- PtS2 (P-3m1), sheet, 4 layers: LDA (VWN) conduction-band effective mass 0.35 m_e
- sodium lithium manganese chloride (NaLi5MnCl8) (#71): GGA-PBE (remark: doubtful) conduction-band effective mass 5.72 m_e
- Cd1 Mg2 S1 Se5 Zn3 (#156): r2SCAN+rVV10 conduction-band effective mass 0.18 m_e
- YInGa2Al2N6 (Cm): GGA-PBE conduction-band effective mass 0.18 m_e
- BaBi2Cl8 (C2/m): AM05 conduction-band effective mass 0.63 m_e
- O7 Sc2 Si1 Ti1 (#8): LDA (remark: doubtful) conduction-band effective mass 4.16 m_e
- Y3ScIn4Al4N12 (P3m1): r²SCAN conduction-band effective mass 0.54 m_e
- H4SnN2F2 (C2/m), sheet, 1 layer: r²SCAN conduction-band effective mass 0.48 m_e
- tungsten molybdenum oxide (WMoO6) (#26), 2D slab, 2 monolayers: GGA-PBE conduction-band effective mass 0.51 m_e
- Ga2Al2SbAs3 (Fmm2): GGA-PBE (remark: doubtful) conduction-band effective mass 0.13 m_e
- scandium bismuth oxide (Sc3BiO6) (#146): SCAN conduction-band effective mass 1.23 m_e
- In2AlGaO6 (R3): GGA-PBEsol conduction-band effective mass 0.23 m_e
- BaSr2Sn3O9 (P-3m1): r²SCAN conduction-band effective mass 0.22 m_e
- As3 Ga5 P2 (#44): GLLB-SC conduction-band effective mass 0.08 m_e
- indium aluminum telluride (In3AlTe4) (#63): r²SCAN conduction-band effective mass 0.62 m_e
- Ge1 S2 Se2 Sn1 (#10): PBE+D3(BJ) (remark: doubtful: the gap is so narrow that the bands may be inverted) conduction-band effective mass 0.41 m_e
- cesium rubidium nickel chloride (CsRbNi2Cl6) (#187): LDA (remark: doubtful) conduction-band effective mass 2.63 m_e
- cesium lead chloride (Cs2PbCl6) (#139): GGA-PBEsol conduction-band effective mass 0.46 m_e
- yttrium gallium indium nitride (Y3Ga2InN6) (#8): GGA-PBE conduction-band effective mass 0.18 m_e
- As1 P1 Si2 (#8), 2D slab, 2 monolayers: PBE+D3(BJ) conduction-band effective mass 0.25 m_e
- indium aluminum gallium telluride (In2AlGaTe4) (#156): rev-vdW-DF2 conduction-band effective mass 0.27 m_e
- Al5 As1 Ga1 Sb5 (#6): GGA-PBE conduction-band effective mass 0.08 m_e
- 1T-SnSe2 (P-3m1), sheet, 5 layers: PBE+D3(BJ) conduction-band effective mass 0.32 m_e
- 2H-WSSe, 2D slab, 1-layer-thick film: GGA-PBE (remark: doubtful) conduction-band effective mass 0.64 m_e